Computed values

Formula	Space group	Case	Functional	Remark	Result
K2Cd(SeO3)2	R-3m	interstitial H, in the growth that favours it most	r²SCAN with HSE06 band edges	further charges may be stable	energy of defect formation with the Fermi level at the gap centre 1.34 eV
(001) Ba(NO<sub>3</sub>)Cl surface	Pnma	Cl termination above Ba	r2SCAN meta-GGA	-	out-of-plane displacement of outer chlorine atoms (positive away from the slab centre) 0.05 Å
(100) orthorhombic bismuth(III) selenide surface	-	Se termination above Bi	r²SCAN+rVV10	-	tensile surface stress τ averaged over in-plane directions 0.3 N/m
zinc-blende GeSi	-	Cr dopant on a Ge site, under the most favorable growth conditions for the defect	r²SCAN with HSE06 band edges	-	energy of defect formation with the Fermi level at the gap centre 3.07 eV
InGaZnO4	P2/m	Al on Ga's site next to Zn on Ga's site, an ordered alloy	HSE06 hybrid DFT	-	μ<sub>spin</sub>(q = 0) 1 μB; μ<sub>spin</sub>(q = -1) 0 μB
CdAlSbTe	R3m	Al on Cd's site, in the growth that favours it most	r²SCAN+rVV10 with HSE06 band edges	-	energy of defect formation with the Fermi level at the gap centre 0.21 eV
chalcopyrite BeSiN2	I-42d	Be vacancy, in the growth that favours it most	r²SCAN with HSE06 band edges	-	formation energy (charge +4, Fermi level at VBM) 3.33 eV; formation energy (charge -1, Fermi level at VBM) 7.19 eV; formation energy (charge -2, Fermi level at VBM) 9.87 eV
Cd<sub>2</sub>ZnTe<sub>3</sub>	Cc	Te-on-Zn antisite	HSE06 hybrid DFT	further charges may be stable	(2+/+) charge transition level above the VBM 0.18 eV; (2+/+) charge transition level below the CBM 1.58 eV; (+/0) charge transition level above the VBM 0.54 eV; (+/0) charge transition level below the CBM 1.22 eV; (0/2-) charge transition level above the VBM 1.43 eV; (0/2-) charge transition level below the CBM 0.33 eV